crystal	case	functional	remark	core-level C 1s binding-energy shift (relative to C bonded to H and 2 C in gaseous PhSH, a mean over 5 such atoms) [eV]
dried amorphous SiO$_{2}$ surface with strained, exposed Si and a free OH density of 1.4 nm⁻²	C atom (bonded to H and 2 C; one of 5 alike) of intact adsorbed PhSH, surface concentration Γ = 0.69 nm⁻²	HSE06 ΔSCF on r2SCAN+rVV10 geometries	not checked against measurements; one small patch, and a learned potential made the glass; the surface is metastable, as it has a lower form	0.50